Task: estimate the PBEsol result for the (100) surface of La4RuAu in C2/c (8.3 Å film).
Answer: surface energy per unit area 0.92 J/m²

Q: What does r2SCAN give for a W substitutional on Co in CsCl-type CoSi (1 in 16)?
A: The substitutional energy is 1.25 eV.

Q: What does r2SCAN give for Ru substituting for V in V2GaC in P63/mmc (1 in 16)?
A: The substitutional energy is 1.38 eV.

Task: estimate the PBEsol result for a (100)-oriented surface of NpAs2 in P4/nmm (9.8 Å film).
Answer: average nearest-neighbor distance ⟨dNN⟩ 2.741 Å, distance between the top and bottom atomic planes of the slab 7.788 Å and shortest interatomic distance 2.683 Å

Q: What does WC give for Mg4CdBeS3Te3 in Cm?
A: The ΔE_mix vs. Cm Cd5BeS3Te3 and Cm Mg5BeS3Te3 is 12.15 meV per atom.

Task: estimate the PBEsol result for a (0001)-oriented surface of MgAg3In3 in R-3 (11.1 Å film).
Answer: WF 4.19 eV

Q: What does PBEsol give for Mg4Bi2N in I4/mmm?
A: The calculated bandgap is 0.00 eV.

Q: What does LDA give for a N substitutional on C (next to 3 V and 3 Zr) in Zr3V2C5 in C2/m (1 in 15)?
A: The electronic DOS in a window of about ±0.4 eV centered on the Fermi energy is 0.378 states/eV per atom.

Task: estimate the HSE06 result for a Ga substitutional on Mg (site 1 of 2) in MgCdTe2 in R3m (1 in 8).
Answer: calculated HOMO-LUMO gap 0.000 eV

Q: What does r2SCAN give for a neutral Bi-on-Ni antisite (site 3 of 3) in Y4Ni3Bi8 in P-4m2 (30-atom cell) (remark: doubtful)?
A: The electronic DOS in a window of about ±0.4 eV centered on the Fermi energy is 0.479 states/eV per atom.

Task: estimate the PBEsol+DMFT result for a 2D sheet of V2CrS6 in C2/m (2 layers).
Answer: calculated bandgap 0.00 eV

Task: estimate the HSE06 result for the (010) surface of CaAuIn2 in Cmcm (10.8 Å film) (remark: doubtful).
Answer: electronic DOS in a window of about ±0.2 eV centered on the Fermi energy 0.313 states/eV per atom

Task: estimate the HSE06 result for Mo4Rh8Co3Ni in Cm (remark: doubtful: it includes the strain energy of another functional's geometry).
Answer: ΔE_mix vs. Amm2 MoRh2Co and Amm2 MoRh2Ni -13.16 meV per atom

Q: What does r2SCAN give for a (100)-oriented surface of La2Fe2O3S2 in I4/mmm (7.9 Å film)?
A: The magnetic moment per atom is 0.89 μB per atom.

Q: What does r2SCAN give for Ca2Ti2SO5 in Fmm2 (remark: doubtful)?
A: The effective mass of electrons is 2.03 mₑ.

Q: What does SCAN give for a 2D sheet of Ca2MnBr6 in C2/m (2 layers)?
A: The magnetic moment per atom is 0.56 μB per atom.

Q: What does r2SCAN give for a (100)-oriented surface of HfRuNiSi2 in I-4m2 (3.8 Å film)?
A: The average nearest-neighbor distance ⟨dNN⟩ is 2.308 Å, the distance between the top and bottom atomic planes of the slab is 3.353 Å and the shortest interatomic distance is 2.209 Å.

Q: What does PBEsol give for a (001)-oriented surface of Ta10W in C2/m (6.2 Å film)?
A: The surface energy per unit area is 3.07 J/m².

Q: What does r2SCAN give for Cu3Co2Pt4 in C2/m?
A: The mean atomic volume is 13.4 Å3/atom.

Q: What does HSE06 give for a (010)-oriented surface of Ga4Se3Te3 in Cm (8.1 Å film)?
A: The electron affinity (EA) is 3.67 eV.

Task: estimate the PBEsol+DMFT result for an Al substitutional on Zn in MnNi3Zn2 in P4/mmm (1 in 8).
Answer: largest long-lived d-shell local moment in the paramagnetic state 3.618 μB and max. instantaneous d moment 3.755 μB

Task: estimate the r2SCAN+D3(BJ)-ATM result for the (11-20) surface of NbMoRuC in P-6m2 (7.5 Å film).
Answer: surface energy per unit area 2.94 J/m²

Task: estimate the PBEsol result for Sn2OFBr in Cmme.
Answer: formation energy -1.50 eV per atom

Q: What does BEEF-vdW give for a (100)-oriented surface of CdZn4SeTe4 in Imm2 (8.6 Å film)?
A: The electron affinity (EA) is 3.92 eV.